Simulation summary

At the r2SCAN ΔSCF on r2SCAN+rVV10 geometries level, a surface Ta atom (bonded to 5 N, and to N of the adsorbate; 0.7 Å below the adsorbate-free surface's top heavy atom) beside intact adsorbed trisilylamine on adsorbate-free cubic-phase TaN(100) with structural distortion (adsorbed at a surface density of 0.65 × 10¹⁴ per cm²) (remark: its lab check passed, but had no case like this; the thin slab distorts; the surface is metastable, as it has a lower form; the slab is probably too thin, so it may be 0.4 eV off; at best metastable, as a reacted form is lower; a bond of the surface opens) shows a Ta 4f7/2 CLS relative to the substrate component of -0.25 eV, an initial-state contribution to the substrate-referenced tantalum 4f7/2 binding-energy shift of -0.40 eV and a final-state contribution to the Ta 4f7/2 core-level shift relative to the substrate peak of 0.15 eV.